DFT results

formula; case; theory; remark; reacting Ta-N distance at the transition state [Å]; reacting N-W distance at the transition state [Å]
bare W(110); "reaction Ta(NMe2)5 → Ta(NMe2)4* + NMe2* (Ta(NMe2)5 = pentakis(dimethylamido)tantalum) at a full inhibitor layer of (dimethylamino)trimethylsilane (bound by SiMe3(NMe2) → SiC5H14N* + ½ H2; 2.0 per nm²), 1.48 nm² cell"; r2SCAN+rVV10; the inhibitors move aside, over an unknown barrier; 2.96; 2.29